First-principles data

At the HSE level, the (11-20) face of rhombohedral CaCuGaPd (R3m, no. 160) (8.6-Å-thick slab) shows a theoretical band gap of 0.0 eV.
According to BEEF-vdW, the (10-10) face of trigonal Ag2MgSrZn2 (P-3m1, no. 164) (11.7-Å-thick slab) has a theoretical band gap of 0.0 eV.
At the GGA-PBEsol level, Zn2CdHg4STe6 (Cm) shows a theoretical band gap of 0.0 eV.
According to HSE, the (110) surface of AgSn4Se5 (I4/m) (19.6 Å film) has a theoretical band gap of 0.0 eV.
According to v2-sregTM, a sheet of monoclinic MoSe2Te2V (Pm, no. 6) (3L) has a theoretical band gap of 0.0 eV.
At the HSE level, the (110) face of cubic AuInPdY (F-43m, no. 216) (7.2-Å-thick slab) shows a theoretical band gap of 0.0 eV.
At the GGA-PBEsol level, MoRuNiSi3 (R3m) shows a theoretical band gap of 0.2 eV.
According to HSE, the (10-10) face of hexagonal AlCTaZr (P6_3mc, no. 186) (5.5-Å-thick slab) has a theoretical band gap of 0.0 eV.
At the HSE level, tetragonal SiZr8 (I4/mmm, no. 139) shows a theoretical band gap of 0.0 eV.
At the HSE06+D3 level, a sheet of HfP2O6F2 (P-3m1) (2 layers) shows a theoretical band gap of 6.8 eV.
At the HSE level, orthorhombic AgSc2Zn (Pmma, no. 51) shows a theoretical band gap of 0.0 eV.
According to MS1, orthorhombic La2Ni2Zn (Immm, no. 71) has a theoretical band gap of 0.0 eV.